r2SCAN+rVV10 predicts that TiTa2Mo (F-43m) has a bulk modulus of 195 GPa.